Computed values

crystal, case, method, remark, result
amorphous In-Ga-Zn oxide (In:Ga:Zn = 10:1:1), "O atom (bonded to 3 In; 3.23 Å from the defect) at an O vacancy holding one H (charge -1; as H on metal; the missing O was bonded to 4 In; nearest metals In at 1.7 Å, In at 1.9 Å, In at 2.6 Å, In at 2.6 Å and In at 4.0 Å)", HSE06 on r2SCAN geometries, "such values missed their lab check; a learned potential made the glass; it may ionize in a larger cell; metals trap two of the electrons, and in HSE06 such forms are almost never as stable as charge +1", ¹⁷O quadrupolar coupling constant C_Q 5.75 MHz
"hydroxylated hexagonal La2O3(0001), with 10.0 OH per nm²", "O atom (bonded to C, and to La of the surface; accepting an H bond from O) of intact adsorbed HCOOH, coverage 0.83 per nm²", HSE06 ΔSCF on r2SCAN+rVV10 geometries, "not checked against measurements; one of several forms of this termination; the surface is metastable, as it has a lower form; at best metastable, as a reacted form is lower; a bond of the surface opens; a little less sure, as it converged slowly", O 1s binding energy shift relative to O bonded to C in gas-phase HCOOH -4.50 eV
α-quartz SiO2(0001) with 9.7 geminal silanols per nm², "Cl atom (bonded to Ga; one of 3 alike) of intact adsorbed GaCl3, coverage 0.70 per nm²", r2SCAN+rVV10, -, Cl-Ga bond distance 2.15 Å; height relative to the topmost heavy atom of the surface before adsorption 2.0 Å
m-hafnia, "F_O-Ca_Hf, charge -1, on the O site with 3 Hf at 2.04 to 2.14 Å, atom: Ca with 6 O at 2.19 to 2.38 Å and 1 F at 2.24 Å, part of the defect", r2SCAN ΔSCF, "such values missed their lab check, which had only other elements", Ca 2p BE shift referenced to the calcium-on-hafnium defect with charge -2 0.52 eV; Ca 2p initial-state CLS vs. Ca_Hf (q = -2) 0.46 eV; final-state contribution to the Ca 2p core-level shift relative to Ca on the Hf site in charge state -2 0.06 eV